Simulation summary

Sn2Rh3Ac [P6/mmm, No. 191]; r2SCAN; net spin moment: 0.00 μ_B/atom
SnPbBe2P4 [I-4, No. 82]; r2SCANh; ΔEf: -0.21 eV per atom
ZnAlPSe [R3m]; r2SCAN; lowest E_f (antisite pair): 0.42 eV
Pt7Co3 [P4/mmm, No. 123]; r2SCAN+rVV10; volume per atom: 14.0 Å³/atom
Bi2Ca [Cmcm, No. 63]; r2SCAN+rVV10; bulk elastic modulus: 42 GPa
AuRuSc2 [Fm-3m, No. 225]; r2SCAN+rVV10; elastic shear modulus: 33 GPa; elastic modulus: 91 GPa
As4Se4 [P21/c, No. 14]; HSE06 with spin-orbit coupling where it matters, at 300 K; HSE06 density-of-states hole mass mdh: 1.67 m0
Sn15TiO32 [Fmmm, No. 69]; B3LYP; volume per atom: 12.2 Å³/atom
Li2CsP [Pmmn, No. 59]; r2SCAN; hydrogenic donor binding energy: 38.0 meV; orbit radius of a donor electron in the hydrogenic model: 15.9 angstrom; ε_static (point-charge screening): 12.3
Zr3GaC [Cmcm], interstitial B; r2SCAN; interstitial boron binding energy: -0.48 eV; relaxation volume of one B interstitial: 8.6 Å³; net spin moment change of the simulation cell after inserting one boron atom: 0.00 Bohr magnetons
CaS2C2N2 (100) [C2/c, No. 15]; r2SCAN; ionization energy (IE) calculated with a semilocal XC functional: 6.80 eV
ScLuO3 [P63cm, No. 185]; r2SCAN; elastic shear modulus: 77 GPa; elastic modulus: 200 GPa